DFT results

With r2SCAN+rVV10, we obtain for glassy Nb0.89Ge0.11Ox (remark: a learned potential made the glass) a mean coordination of the cations of 5.377, a mean bond length of 1.933 Å and a formation energy of -2.727 eV/atom.